First-principles data

Within r²SCAN, AlB2-type titanium diboride is found to have an electrical resistivity of a square nanowire 8 nm wide at 300 K (r2SCAN, with any SOC correction) of 30.1 μΩ-cm, an electron transport relaxation time τ<sub>tr</sub> at 300 K (Drude model, r2SCAN, incl. any SOC correction) of 51.6 fs, a phonon-limited resistivity at 77 K from the Ziman formula (r2SCAN, including any spin-orbit correction) of 0.18 μΩ-cm, a plasma frequency (r2SCAN, with any SOC correction) of 3.76 eV, a phonon-limited TCR at 300 K of 0.551 % per K and a r2SCAN electrical resistivity anisotropy ratio (max/min, including any SOC correction) of 1.28.
Sc<sub>4</sub>SiSe<sub>3</sub> [I4/mmm] was studied in r²SCAN, where its electrical resistivity of a square nanowire 8 nm wide at 300 K (r2SCAN, with any SOC correction) equals 31.0 μΩ-cm, its electron transport relaxation time τ<sub>tr</sub> at 300 K (Drude model, r2SCAN, incl. any SOC correction) equals 12.3 fs, its phonon-limited resistivity at 77 K from the Ziman formula (r2SCAN, including any spin-orbit correction) equals 2.84 μΩ-cm, its plasma frequency (r2SCAN, with any SOC correction) equals 4.13 eV, its phonon-limited TCR at 300 K equals 0.378 % per K and its r2SCAN electrical resistivity anisotropy ratio (max/min, including any SOC correction) equals 1.87.
Within r²SCAN, Li3Cd [I4/mmm] is found to have an electrical resistivity of a square nanowire 8 nm wide at 300 K (r2SCAN, with any SOC correction) of 21.5 μΩ-cm, an electron transport relaxation time τ<sub>tr</sub> at 300 K (Drude model, r2SCAN, incl. any SOC correction) of 8.8 fs, a phonon-limited resistivity at 77 K from the Ziman formula (r2SCAN, including any spin-orbit correction) of 1.89 μΩ-cm, a plasma frequency (r2SCAN, with any SOC correction) of 6.91 eV, a temperature coefficient of the phonon-limited resistivity at 300 K (r2SCAN, with any spin-orbit correction) of 0.370 % per K and a resistivity anisotropy ρ<sub>max</sub>/ρ<sub>min</sub> of 1.04.
Within r²SCAN, Sc2CuSe [Cmcm] is found to have an electrical resistivity of a square nanowire 8 nm wide at 300 K (r2SCAN, with any SOC correction) of 38.8 μΩ-cm, an electron transport relaxation time τ<sub>tr</sub> at 300 K (Drude model, r2SCAN, incl. any SOC correction) of 11.1 fs, a phonon-limited resistivity at 77 K from the Ziman formula (r2SCAN, including any spin-orbit correction) of 7.43 μΩ-cm, a plasma frequency (r2SCAN, with any SOC correction) of 3.13 eV, a temperature coefficient of the phonon-limited resistivity at 300 K (r2SCAN, with any spin-orbit correction) of 0.359 % per K and a r2SCAN electrical resistivity anisotropy ratio (max/min, including any SOC correction) of 4.27.
Within r²SCAN, Pd<sub>6</sub>Cd<sub>2</sub>B [Fm-3m] is found to have an electrical resistivity of a square nanowire 8 nm wide at 300 K (r2SCAN, with any SOC correction) of 23.1 μΩ-cm, an electron transport relaxation time τ<sub>tr</sub> at 300 K (Drude model, r2SCAN, incl. any SOC correction) of 33.5 fs, a phonon-limited resistivity at 77 K from the Ziman formula (r2SCAN, including any spin-orbit correction) of 1.13 μΩ-cm, a plasma frequency (r2SCAN, with any SOC correction) of 4.80 eV, a phonon-limited TCR at 300 K of 0.364 % per K and a r2SCAN electrical resistivity anisotropy ratio (max/min, including any SOC correction) of 1.00.
Pd2Al [Pnma] was studied in r²SCAN, where its electrical resistivity of a square nanowire 8 nm wide at 300 K (r2SCAN, with any SOC correction) equals 20.3 μΩ-cm, its electron transport relaxation time τ<sub>tr</sub> at 300 K (Drude model, r2SCAN, incl. any SOC correction) equals 14.7 fs, its phonon-limited resistivity at 77 K from the Ziman formula (r2SCAN, including any spin-orbit correction) equals 2.20 μΩ-cm, its unscreened plasma frequency ω<sub>p</sub> from the r²SCAN functional equals 5.05 eV, its temperature coefficient of the phonon-limited resistivity at 300 K (r2SCAN, with any spin-orbit correction) equals 0.361 % per K and its r2SCAN electrical resistivity anisotropy ratio (max/min, including any SOC correction) equals 2.22.
Mg<sub>2</sub>ScO<sub>3</sub> [Immm] was studied in r²SCAN, where its electrical resistivity of a square nanowire 8 nm wide at 300 K (r2SCAN, with any SOC correction) equals 31.7 μΩ-cm, its electron transport relaxation time τ<sub>tr</sub> at 300 K (Drude model, r2SCAN, incl. any SOC correction) equals 8.9 fs, its phonon-limited resistivity at 77 K from the Ziman formula (r2SCAN, including any spin-orbit correction) equals 4.98 μΩ-cm, its plasma frequency (r2SCAN, with any SOC correction) equals 3.60 eV, its temperature coefficient of the phonon-limited resistivity at 300 K (r2SCAN, with any spin-orbit correction) equals 0.399 % per K and its r2SCAN electrical resistivity anisotropy ratio (max/min, including any SOC correction) equals 28.56.
Pd<sub>4</sub>Se [P-42<sub>1</sub>c] was studied in r²SCAN, where its electrical resistivity of a square nanowire 8 nm wide at 300 K (r2SCAN, with any SOC correction) equals 69.6 μΩ-cm, its electron transport relaxation time τ<sub>tr</sub> at 300 K (Drude model, r2SCAN, incl. any SOC correction) equals 13.3 fs, its phonon-limited resistivity at 77 K from the Ziman formula (r2SCAN, including any spin-orbit correction) equals 10.26 μΩ-cm, its unscreened plasma frequency ω<sub>p</sub> from the r²SCAN functional equals 2.63 eV, its temperature coefficient of the phonon-limited resistivity at 300 K (r2SCAN, with any spin-orbit correction) equals 0.349 % per K and its r2SCAN electrical resistivity anisotropy ratio (max/min, including any SOC correction) equals 1.45.
Er<sub>2</sub>Pd<sub>3</sub>In [P-3m1] was studied in r²SCAN, where its electrical resistivity of a square nanowire 8 nm wide at 300 K (r2SCAN, with any SOC correction) equals 43.8 μΩ-cm, its electron transport relaxation time τ<sub>tr</sub> at 300 K (Drude model, r2SCAN, incl. any SOC correction) equals 7.7 fs, its phonon-limited resistivity at 77 K from the Ziman formula (r2SCAN, including any spin-orbit correction) equals 7.30 μΩ-cm, its plasma frequency (r2SCAN, with any SOC correction) equals 4.44 eV, its temperature coefficient of the phonon-limited resistivity at 300 K (r2SCAN, with any spin-orbit correction) equals 0.340 % per K and its resistivity anisotropy ρ<sub>max</sub>/ρ<sub>min</sub> equals 1.29.
Within r²SCAN, Zr<sub>3</sub>Ge<sub>2</sub> [P4/mbm] is found to have an electrical resistivity of a square nanowire 8 nm wide at 300 K (r2SCAN, with any SOC correction) of 48.7 μΩ-cm, an electron transport relaxation time τ<sub>tr</sub> at 300 K (Drude model, r2SCAN, incl. any SOC correction) of 10.4 fs, a phonon-limited resistivity at 77 K from the Ziman formula (r2SCAN, including any spin-orbit correction) of 5.83 μΩ-cm, an unscreened plasma frequency ω<sub>p</sub> from the r²SCAN functional of 3.41 eV, a temperature coefficient of the phonon-limited resistivity at 300 K (r2SCAN, with any spin-orbit correction) of 0.366 % per K and a r2SCAN electrical resistivity anisotropy ratio (max/min, including any SOC correction) of 1.19.
Within r²SCAN, Y<sub>2</sub>SiSe [Cmcm] is found to have an electrical resistivity of a square nanowire 8 nm wide at 300 K (r2SCAN, with any SOC correction) of 43.9 μΩ-cm, an electron transport relaxation time τ<sub>tr</sub> at 300 K (Drude model, r2SCAN, incl. any SOC correction) of 13.8 fs, a phonon-limited resistivity at 77 K from the Ziman formula (r2SCAN, including any spin-orbit correction) of 5.62 μΩ-cm, an unscreened plasma frequency ω<sub>p</sub> from the r²SCAN functional of 3.04 eV, a temperature coefficient of the phonon-limited resistivity at 300 K (r2SCAN, with any spin-orbit correction) of 0.367 % per K and a r2SCAN electrical resistivity anisotropy ratio (max/min, including any SOC correction) of 2.09.
Within r²SCAN, Sc4O5 [I4/m] is found to have an electrical resistivity of a square nanowire 8 nm wide at 300 K (r2SCAN, with any SOC correction) of 30.2 μΩ-cm, an electron transport relaxation time τ<sub>tr</sub> at 300 K (Drude model, r2SCAN, incl. any SOC correction) of 9.1 fs, a phonon-limited resistivity at 77 K from the Ziman formula (r2SCAN, including any spin-orbit correction) of 1.44 μΩ-cm, a plasma frequency (r2SCAN, with any SOC correction) of 4.23 eV, a temperature coefficient of the phonon-limited resistivity at 300 K (r2SCAN, with any spin-orbit correction) of 0.460 % per K and a r2SCAN electrical resistivity anisotropy ratio (max/min, including any SOC correction) of 1.77.